Task: estimate the optB86b-vdW result for Pd2PbBi4 (space group I4/mmm).
Answer: enthalpy of formation -0.16 eV atom⁻¹

Task: estimate the r2SCAN+U result for Ni2TiO4 (space group Fd-3m).
Answer: enthalpy of formation -2.12 eV atom⁻¹